Compound  Space group  System  Functional  Remark  Surface energy γ [J m-2]
BaSi2  P6/mmm, hexagonal  (11-20) slab, t_film = 10.2 Å  DFT (PBE)  doubtful: it includes the strain energy of another functional's geometry  0.25
Be2Mn  P63/mmc  (10-10) surface, 3.6 Å film  DFT (PBEsol)  doubtful  3.51
NiAl3  R-3m  (11-20) surface, 7.2 Å film  DFT (PBE)  -  1.25
PbSn3O8  Cmmm, orthorhombic  (010) slab, t_film = 3.5 Å  PET-MAD-S 1.6 (machine-learned potential)  -  1.50
GaAl4P5  I-4m2, tetragonal  (100) slab, t_film = 3.9 Å  BLYP+D3  doubtful: it includes the strain energy of another functional's geometry  0.90
NiCuAl2  Cm, monoclinic  (010) slab, t_film = 7.3 Å  r2SCAN meta-GGA  doubtful: it includes the strain energy of another functional's geometry  1.89
AgCu2Al3  C2, monoclinic  (100) slab, t_film = 4.5 Å  EAM (force field)  -  1.18
NiSn  Pnma, orthorhombic  (100) slab, t_film = 8.8 Å  DFT (PBEsol)  -  1.37
B20 OsSi  -  (001) slab, t_film = 7.1 Å  PW91  doubtful: it includes the strain energy of another functional's geometry  2.41
ZrTiN2  R-3m, rhombohedral  (10-10) slab, t_film = 3.6 Å  DFT (PBEsol)  -  2.87
RuPdGe2  P21  (100) surface, 14.5 Å film  DFT (PBEsol)  -  1.12
PbCa2F6  P-3m1, trigonal  (10-10) slab, t_film = 10.3 Å  PBEsol+D3(BJ)  doubtful: it includes the strain energy of another functional's geometry  0.95
CaAl2PbSi  P3m1  (11-20) surface, 8.7 Å film  DFT-LDA  doubtful: it includes the strain energy of another functional's geometry  0.77
rock-salt SrO  Fm-3m, cubic  (001) slab, t_film = 10.4 Å  rigid-ion Morse (force field)  -  0.59
FeB-type HfSi  -  (001) slab, t_film = 10.4 Å  PET-MAD-S 1.6 (machine-learned potential)  -  2.40
YAl2Ge2  P-3m1, trigonal  (11-20) slab, t_film = 8.5 Å  revPBE  doubtful: it includes the strain energy of another functional's geometry  0.84